According to r2SCAN+rVV10, (cyclopentadienyl)tris(dimethylamido)hafnium adsorbed on a full inhibitor layer of acetylacetone (enol) (bound by Hacac → C5H7O2* + ½ H2; 2.5 per nm²), less one molecule per cell, on bare Ru(0001) (1.57 nm² cell) (remark: not checked against measurements) has an adsorption energy of the intact molecule, negative when bound of -1.21 eV.